Computed values

clean TiN(100), reaction Co(CO)3(NO) → Co(CO)3* + NO*, 1.16 nm² supercell; rev-vdW-DF2//r2SCAN+rVV10 (remark: r2SCAN+rVV10 missed its lab check on barriers; its electronic state is in doubt; the adsorbed molecule has a nearly broken bond; the saddle may be that of another motion); reaction barrier from the adsorbed state: 1.18 eV
clean Ru(0001), reaction Hf(NMe2)4 → C8H23HfN4* + H* (by C-H scission; Hf(NMe2)4 = tetrakis(dimethylamido)hafnium) at a full inhibitor layer of p-toluidine (bound by toluidine → C7H8N* + ½ H2; 1.9 per nm²), 1.57 nm² surface unit cell, gas-phase pressure of 10 Pa; transition-state theory on optB88-vdW//r2SCAN+rVV10 (remark: not checked against measurements; an unconfirmed saddle; assumes that the H is carried off; with estimated vibrations); log10 of the net rate per site in s⁻¹ at 150 °C, ignoring competing reactions: -12.4; log10 of the net rate per site in s⁻¹ at 250 °C, ignoring competing reactions: -11.3; log10 of the net rate per site in s⁻¹ at 350 °C, ignoring competing reactions: -10.6